Q: What does r2SCAN+rVV10 give for a C atom (bonded to 3 H and Al) of intact adsorbed AlMeCl2 on amorphous Al2O3 with 7.2 OH per nm² (coverage 0.90 per nm²) (remark: one small patch, and a learned potential made the glass; the surface is metastable, as it has a lower form)?
A: The bond length d(C-H) is 1.09 Å, the bond length d(C-Al) is 1.93 Å and the height above the topmost non-hydrogen atom of the adsorbate-free surface is 2.6 Å.

Task: estimate the optB88-vdW//rev-vdW-DF2 result for BO adsorbed on the Ir(211) surface (remark: the same calculation in rev-vdW-DF2 missed its lab check).
Answer: formation energy E_f with respect to gaseous BH3, H2O and H2 -2.54 eV

Task: estimate the ωB97M-V/SMD//B3LYP-D4 result for Si–Sn bond cleavage in SiF3-SnH3 (a cluster model of SiGeSn) by HF2⁻ in aqueous solution (3 extra explicit H2O, [etchant] = 1 M, associative pathway) (remark: this method missed its lab check).
Answer: G(TS4) − G(separated reactants) for H transfer at 25 °C -23.9 kJ mol⁻¹ and ΔG(separated reactants → product complex) at 25 °C -136.7 kJ mol⁻¹

Q: What does DFT (r2SCAN) give for an H on metal at an O vacancy holding one H (charge +1) in amorphous In-Zn mixed oxide with a molar In-to-Zn ratio of 1:5 (remark: such values missed their lab check, which had only other elements; a learned potential made the glass; some sites include a lasting rearrangement of the glass)?
A: The site-averaged ²H NMR quadrupolar coupling magnitude C_Q (6 sites) is 0.051 MHz, the minimum magnitude of the ²H quadrupolar coupling constant C_Q over 6 sites is 0.043 MHz, the maximum magnitude of the ²H quadrupolar coupling constant C_Q over 6 sites is 0.059 MHz and the 1σ variation over 6 sites in the unsigned ²H NMR quadrupolar coupling C_Q is 0.007 MHz.

Q: What does rev-vdW-DF2 give for Ta(CH2)(CH3) adsorbed on Al-terminated Al3Ta(110)?
A: The net charge of the adsorbed species by Bader analysis is -1.18 e, the adsorption-induced work function shift Δφ for a surface area of 1.4 nm² per adsorbate is -0.23 eV and the maximum harmonic vibrational wavenumber of the adsorbate is 3000 cm^-1.

Q: What does ωB97M(2)//PBE0-D3(BJ) give for the gas-phase reaction Al(CH3CH(CH2)CH3)F2 → AlF2 + CH3CH(CH2)CH3 (remark: not checked against measurements)?
A: The heat of reaction, ΔH, at 298 K is 339.5 kJ mol⁻¹.

Q: What does HSE06+D3(BJ)//r2SCAN+rVV10 give for a single Cl atom adsorbed on clean AlN(10-10) (remark: not checked against measurements)?
A: The adsorption energy relative to the free atom (negative = bound) is -3.181 eV.

Task: estimate the optB88-vdW//rev-vdW-DF2 result for the (130) surface of ZrSi2 [Cmcm] (outer planes as cut: Si/Zr/Si/Si at depths of 0.0/0.1/0.3/1.7 Å, axes: 3.7 × 14.8 × 3.7 Å) (remark: not checked against measurements).
Answer: specific surface energy 2.47 J/m^2

Q: What does rev-vdW-DF2 give for CoCl* + H* -> Co* + HCl* on CoSi(100) (Co/Si termination) (remark: this method missed its lab check; the saddle is mainly another motion than the bond's breaking)?
A: The energy barrier measured from the isolated adsorbed reactants is 1.80 eV.

Q: What does DFT (r2SCAN) give for Mg on Hf's site in monoclinic HfO2 [P21/c] (net spin 1 μB at charge -1 and 0 μB at charge -2) (remark: one charge is never the lowest (negative U); the host also self-traps holes; such energies were too low in their lab check)?
A: The vertical optical ionization energy, hole to the valence band, initial charge state -1 is 1.37 eV.

Q: What does r2SCAN on HSE06 geometries give for Mn substituting for Ga in IGZO [P2/m] (Ga and Zn ordered in rows, charge 0, spin 2, about Cs symmetry, nucleus: O with 2 Zn at 1.96 Å, 1 Mn at 1.97 Å and 1 Ga at 2.08 Å, 1.97 Å from the atom with the most spin) (remark: in a test radical the isotropic part was over 25% off the all-electron value)?
A: The isotropic part of the ¹⁷O hyperfine tensor is -10.9 MHz and the anisotropic ¹⁷O hyperfine coupling constant b (A∥ = a + 2b) is 1.12 MHz.

Q: What does HSE06 on r2SCAN geometries (VASP) give for In-site Sc at the (111) ISF in indium arsenide [F-43m] (charge state 0, relative to its bulk site) (remark: not checked against measurements)?
A: The site energy at 0.4 Å from the fault center toward the cation face (hexagonal stacking) is -0.064 eV and the site energy at 3.1 Å from the fault center toward the anion face (hexagonal stacking) is -0.045 eV.

Task: estimate the PBEsol ΔSCF on HSE06 geometries result for a Si atom (bonded to 3 Si at 2.36 to 2.44 Å and 1 Ge at 2.66 Å; 2.2 Å from the defect's centre; 2.3 Å into the Si0.75Ge0.25 from the interface) at a Ge vacancy (charge 0; 0.5 Å into the Si0.75Ge0.25 from the interface) in a stack of SiO2/Si0.75Ge0.25(001) stack with the Si0.75Ge0.25 coherently strained to silicon (remark: atoms' shifts narrowly missed their lab check; one small model of the interface; the alloy is an ordered stand-in; atoms move off their sites; the frozen core made Si's shifts 12% too large in test molecules).
Answer: XPS binding-energy shift of Si 2p from the same atom's defect-free value 0.23 eV, Si 2p binding-energy shift excluding final-state screening, vs. the same atom with no defect 0.47 eV and final-state contribution to the Si 2p core-level shift relative to the same atom without the defect -0.24 eV

Task: estimate the harmonic transition-state theory on r2SCAN+rVV10//rev-vdW-DF2 result for the reaction MoO2Br2* + Si* → MoO2Br* + SiBr* on Si-terminated tetragonal MoSi2(112) precovered with 12.1 O per nm² (slab area 1.24 × 10⁻¹⁴ cm² per cell) (remark: the same calculation in rev-vdW-DF2 missed its lab check on clean surfaces' barriers; the surface itself rearranges; the layer has a lower arrangement that the search missed; the barrier may be too high, as the path starts above the reactants' lowest state; the saddle has no imaginary mode on a rigid slab; the layer rearranges into a higher form than its reference, and a lower one may exist; may include a further rebuilding of the surface).
Answer: log10 of the reverse reaction rate per site in s⁻¹ at unit coverages and 300 °C -10.0

Task: estimate the r2SCAN + T-matrix and Boltzmann transport result for C substituting for As in zinc blende aluminum arsenide (-1 charge state, 1 × 10²⁰ defects per cm³, excluding phonon scattering by free carriers) (remark: this method missed its lab check on dopants that give free carriers).
Answer: mean inverse phonon lifetime at 0.5 THz from the defect mass difference alone 0.011 ns⁻¹, mean inverse phonon lifetime at 1 THz from the defect mass difference alone 0.17 ns⁻¹, mean inverse phonon lifetime at 1.5 THz from the defect mass difference alone 0.89 ns⁻¹, mean inverse phonon lifetime at 2 THz from the defect mass difference alone 3.0 ns⁻¹, mean inverse phonon lifetime at 3 THz from the defect mass difference alone 20 ns⁻¹ and mean inverse phonon lifetime at 4 THz from the defect mass difference alone 62 ns⁻¹

Q: What does r2SCAN+rVV10 give for a 2-atom Cu cluster on TiN(111), with a full layer of O in the places of the next N (unreacted with the surface) (remark: this method missed its lab check; an idealized termination)?
A: The energy of the heaped or upright form less the flat-lying form is 0.38 eV.